Computed values

Compound; Space group; Case; Method; Remark; Result
amorphous InGaZnO4 surface model (OH coverage = 6.9 nm⁻²); -; "band of the bend of OH bonded to Ga and In (the 5th highest in wavenumber of 5 such; one mode per cell) at the reacting site after the step O-SiH2(NEt2)* + H2O → O-SiH2(OH)* + HNEt2 (earlier: SiH2(NEt2)2 binds at O-H and loses NEt2 as HNEt2), 1.2 nm² cell"; r2SCAN+rVV10; "not checked against measurements; one small patch, and a learned potential made the glass; the product may have lower forms"; IR intensity per cell from the dynamic dipole normal to the surface 17 km/mol
the reaction N2H4* + I* → NH2NH* + HI* on Cu(111); -; -; harmonic transition-state theory on r2SCAN+rVV10//rev-vdW-DF2; "the same calculation in rev-vdW-DF2 missed its lab check on barriers; the path's real top is probably higher; only an estimate, as no saddle converged"; log10 of the reverse reaction rate per site in s⁻¹ at unit coverages and 300 °C 12.1
wurtzite ZnO; P63mc; Tc on Zn's site, charge +1, spin 2, about Cs symmetry, nucleus: O with 3 Zn at 1.95 to 2.03 Å and 1 Tc at 2.05 Å, 2.05 Å from the atom with the most spin, mean of 2 alike; HSE06; -; "¹⁷O HFC principal value Aii (lowest in magnitude) -6.21 MHz; ¹⁷O A-tensor eigenvalue of intermediate magnitude -8.64 MHz; largest-magnitude principal value of the ¹⁷O hyperfine tensor -10.9 MHz; A_iso^core(¹⁷O) 3.67 MHz"
gas-phase reaction TaMe5 → TaMe4 + Me; -; -; a collision-limit estimate on ωB97M(2)//PBE0-D3(BJ); not checked against measurements; "upper limit of log10 k∞ (k∞ in s⁻¹) at 200 °C -7.7; upper limit of log10 k∞ (k∞ in s⁻¹) at 300 °C -3.1; upper limit of log10 k∞ (k∞ in s⁻¹) at 400 °C 0.2"
hydroxylated (-111) surface of monoclinic HfO2 (2.3 terminal OH/nm², 2.3 bridging OH/nm², 2.3 H2O/nm²); -; "Al atom (in C4H10AlO; bonded to O and C, and to 2 O of the surface) of the adsorbed product of the step O-H* + AlMe2(OiPr) → O-AlMe(OiPr)* + CH4, coverage 0.76 per nm²"; HSE06 ΔSCF on r2SCAN+rVV10 geometries; "not checked against measurements; the product may have lower forms"; EB(Al 2p3/2) − EB(Al 2p3/2 of gaseous AlMe2(OiPr), site bonded to O and 2 C) -0.62 eV
2×1-reconstructed Si0.5Ge0.5(100) with one H on each dimer atom, modified by adding O at 6.5 per nm²; -; recoil ejection of SiO from the surface, kick along the outward normal to the group SiO as a whole with ligands that it shared with its neighbours, which has 1 Si-Ge, 2 Si-O and 1 O-Si bonds to the surface and whose Si lies 2.45 Å below the highest atom, 1.22 nm² cell at 0 K, one trajectory after a recoil of 17.73 eV; r2SCAN molecular dynamics; -; "upward displacement of the SiO after 80.94 fs 3.52 angstrom; upward displacement of the SiO after 103.4 fs 4.02 angstrom; upward displacement of the SiO after 125.9 fs 4.51 angstrom"
in-plane Pd diffusion at the Cu(111)/TiN(111) coincidence interface (Ti-terminated TiN); -; matched at 4:3 surface cells, rotated by 30°, TiN strained by -2.4% and -2.4%; r²SCAN; "this method missed its lab check; an idealized interface; may depend on the cell's width"; "activation energy difference relative to bulk diffusion, along the easiest direction -0.48 eV; effective boundary activation energy with segregation, Qgb + E_seg, minus the bulk activation energy (lowest-Q direction) -0.74 eV"
clean Ir(111) surface; -; "band of the rock of CH2 bonded to two C (the lower in wavenumber of 2 such; 2 modes per cell) at the reacting site after the step Ru(EtCp)2 → C14H17Ru* + H* (Ru(EtCp)2 dissociates at a C-H bond of an ethyl's CH3), 1.0 nm² cell"; r2SCAN+rVV10; "such values missed their lab check in r2SCAN+rVV10; the product may have lower forms"; "minimum harmonic wavenumber among the band's modes 332 cm-1; position of the band's highest-lying mode in the harmonic approximation 346 cm-1"
4H-carborundum; P6_3mc; Al replacing C, on the hexagonal site of C, net spin 2 μB at charge +1 and 1 μB at charge 0; HSE06 + one-dimensional multiphonon theory; "the same atoms are lower as another defect; the spin is unsure; from an extrapolated curve; other routes probably dominate; such values missed their lab check badly, and real capture can be far faster"; "hole capture cross-section σp at 150 K via direct multiphonon emission, defect charge q = 0 before capture 9.3e-19 cm²; hole capture cross-section σp at 450 K via direct multiphonon emission, defect charge q = 0 before capture 2e-18 cm²; direct multiphonon hole capture coefficient at 300 K for the defect in charge state 0 1e-11 cm³/s; apparent activation energy Eσ for hole capture at charge 0, from the cross-section near 300 K 0.02 eV"
breaking of the Si–N bond in the SiCN model compound Si(CH3)(NH2)2-NHSiH3 by HF combined with H3PO4 under aqueous conditions; -; 3 further explicit waters, etchant at 1 mol/L, its parts already together, associative path; ωB97M-V/C-PCM//B3LYP-D4; "this method missed its lab check; probably overstates the barrier, as another protonated group would leave first; another of the molecules may react from a side branch more easily; ωB97M-V's Si-N barriers are far below those from measured etch rates"; "activation free energy at 25 °C (largest rise from the reactants or any earlier minimum) 51.0 kJ mol⁻¹; log10 of the reaction rate per bond in 1/s from the Eyring equation at 25 °C with the preassociated etchant complex at 1 M 3.9"
thermal ALD of Ru on Ru(0001) from Ru(hfac)2(CO)2, then H2; -; doses: 10 Pa for 2 s then 100 Pa for 10 s, with 5 s purges, hfac: hexafluoroacetylacetonate; a mean-field microkinetic model on rev-vdW-DF2 (worse than guessing on published processes); "this model missed its lab check; the model has no sink for the precursor's carbon, so any that stays limits growth; self-limited growth, with solid C favoured"; "net number of Ru atoms deposited per unit area per cycle at 200 °C 0.31 atoms/nm²; net number of Ru atoms deposited per unit area per cycle at 400 °C 0.92 atoms/nm²"
intermediate in the aqueous cleavage of the Ge-O bond of Ge(GeH3)2(OH)-OGeH3 (a cluster model of germanium's native oxide) by HF2⁻; -; "3 further explicit waters, etchant at 1 mol/L, associative path; at this point: adduct"; B3LYP-D4/C-PCM; -; "germanium–oxygen separation along the bond to the leaving group 2.033 angstrom; Ge–F bond distance (new bond) 2.073 angstrom; entering group–reaction centre–leaving group bond angle 171 degrees"
the reaction Hf(HCl)Cp2NCl* → HfCp2NCl* + HCl* on Hf/N-terminated HfN(100); -; -; harmonic transition-state theory on rev-vdW-DF2; "this method missed its lab check on barriers; a reactant or product has no intact minimum"; "decadic logarithm of the forward rate coefficient in s⁻¹ at 200 °C 12.4; decadic logarithm of the forward rate coefficient in s⁻¹ at 300 °C 12.4; decadic logarithm of the forward rate coefficient in s⁻¹ at 400 °C 12.5"
extra oxygen atom in an interstitial position near the boundary between HfO2 (amorphous) and MoS2 (monolayer); -; 0.4 Å into the monolayer MoS2 from interface 1, bonded to 3 Hf at charge +1, bonded to 3 Hf at charge -2; TASK; "one site in one model; a metastable level in HSE06; the glass itself may hold the carrier; its depth differs with its charge; the same calculation in HSE06 missed its lab check"; (-1/-2) charge transition level above the VBM of monolayer MoS2 0.38 eV
reaction Rh(CH2CHCHCH2)(Cp)* → Rh(Cp)* + CH2CHCHCH2* on Rh(100); -; -; harmonic transition-state theory on r2SCAN+rVV10//rev-vdW-DF2; "the same calculation in rev-vdW-DF2 missed its lab check on barriers; it probably has a faster way to split"; "log10 of the reverse reaction rate per site in s⁻¹ at unit coverages and 300 °C 4.0; reactive sticking coefficient at 300 °C (log10) 0.0"
bare Re(0001); -; ordered monolayer of the carboxylic acid C13H26O2 (R-COOH → RCOO* + ½ H2, R = dodecyl), 5.08 molecules per nm², 1 per cell; rev-vdW-DF2; "this kind of calculation missed its lab check; such changes were mostly too negative"; work function difference (coated minus uncoated) -1.90 eV